First-principles data

[r2SCAN+D3(BJ)] C18H10O4 in P-1: lowest zone-center optical phonon frequency (negative if imaginary) = 53.24 cm-1
[CHGNet 0.3.0 (machine-learned potential)] Ca3CdNb2O9 in P-3m1: lowest zone-center optical phonon frequency (negative if imaginary) = -209.4 cm-1
[SevenNet-l3i5 (machine-learned potential)] Zr₂TiAg₃ in P4/mmm: lowest zone-center optical phonon frequency (negative if imaginary) = 58.71 cm-1
[PBEsol] Co₆AlGaSi₄ in P6/mmm: lowest zone-center optical phonon frequency (negative if imaginary) = 86.75 cm-1
[PET-MAD-S 1.6 (machine-learned potential)] Al₅NPAs₃ in R3m: lowest zone-center optical phonon frequency (negative if imaginary) = 59.07 cm-1
[PBEsol] BaPb₂Ag₃O₆ in C2/m: lowest zone-center optical phonon frequency (negative if imaginary) = -82.31 cm-1
[PET-MAD-S 1.6 (machine-learned potential)] Sc₂TaC₂ in C2/c: lowest zone-center optical phonon frequency (negative if imaginary) = 135.1 cm-1
[PBEsol] Na2CuSnCl6 in R3: lowest zone-center optical phonon frequency (negative if imaginary) = 74.05 cm-1
[PET-OMat-S (machine-learned potential)] RbBaCl₃ in R3̄: lowest zone-center optical phonon frequency (negative if imaginary) = 49.16 cm-1
[MACE-MPA-0+D3(BJ) (machine-learned potential)] CdHgZn₄O₆ in P3m1: lowest zone-center optical phonon frequency (negative if imaginary) = 11.05 cm-1
[SevenNet-l3i5 (machine-learned potential)] Mn₅Ni in Pmmm: lowest zone-center optical phonon frequency (negative if imaginary) = -62.32 cm-1
[PET-OMat-S (machine-learned potential)] HgIrLi₂ in I4/mmm: lowest zone-center optical phonon frequency (negative if imaginary) = 82.90 cm-1
[PET-OMat-S (machine-learned potential)] LaFeGa₃ in I4mm (remark: doubtful: it relaxed to a cell whose proportions differ from the given one's by over 8%): lowest zone-center optical phonon frequency (negative if imaginary) = 51.94 cm-1
[PET-OMat-S (machine-learned potential)] Ga₃AlBAs₅ in R3m: lowest zone-center optical phonon frequency (negative if imaginary) = 44.72 cm-1
[PBEsol] Pb4Ga4GeS12 in P-421c, +3.6% biaxial strain in the (001) plane: lowest zone-center optical phonon frequency (negative if imaginary) = 23.35 cm-1
[SevenNet-0 (machine-learned potential)] Sc₆In₂ON in P4/mmm: lowest zone-center optical phonon frequency (negative if imaginary) = 39.84 cm-1
[MACE-MPA-0 (machine-learned potential)] LaMgPO in R3̄m: lowest zone-center optical phonon frequency (negative if imaginary) = 79.18 cm-1
[MACE-MPA-0 (machine-learned potential)] Re₄Fe₂PdNi₃ in P4mm: lowest zone-center optical phonon frequency (negative if imaginary) = 62.28 cm-1
[r2SCAN+rVV10] CaSnBr4 in C2/m: lowest zone-center optical phonon frequency (negative if imaginary) = 32.10 cm-1
[LDA] Li₂HgSnS₂Se₂ in Fmm2: lowest zone-center optical phonon frequency (negative if imaginary) = 39.03 cm-1
[CHGNet 0.3.0 (machine-learned potential)] Cu2VAlO4 in P-3m1: lowest zone-center optical phonon frequency (negative if imaginary) = 39.59 cm-1
[SevenNet-0 (machine-learned potential)] CaBi₂GeO₆ in R3: lowest zone-center optical phonon frequency (negative if imaginary) = 76.92 cm-1
[PET-OMat-S (machine-learned potential)] IrSn₈ in P6̄2m: lowest zone-center optical phonon frequency (negative if imaginary) = 30.12 cm-1
[rVV10] C8H10 in Pbca, -4.5% biaxial strain in the (100) plane: lowest zone-center optical phonon frequency (negative if imaginary) = 21.48 cm-1